{"compound": "Cu4OsN4", "space_group": "No. 215", "method": "GGA-PBE", "calculated E_g [eV]": 0.00}